According to WC, HfTi3O8 in I-42m (remark: doubtful: it includes the strain energy of another functional's geometry) has a mixing energy relative to HfO2 and TiO2 in the P42/nmc structure of -10.84 meV atom⁻¹.
At the GGA-PBEsol level, ordered Hf0.5Ti0.5O2 in I41/a, tetragonal (remark: doubtful: the cell and its end members may not have kept one structure) shows a mixing energy relative to HfO2 and TiO2 in the P42/nmc structure of -57.56 meV atom⁻¹.